DFT results

crystal	functional	remark	low-frequency dielectric constant
glassy germanium-arsenic-selenium (23 at.% Ge, 46 at.% As and 31 at.% Se)	r²SCAN	a learned potential made the glass	14.7
glassy ITO (In:Sn = 73:27)	r²SCAN	a learned potential made the glass	15.9